DFT results

When Pb on Si's site in 3C-SiC [F-43m] (neutral) is calculated with r²SCAN, the distance from Pb to C (the 4 nearest C) is 2.15 Å and the stretching force constant between Pb and C (the 4 nearest C) is 11.5 eV/Å².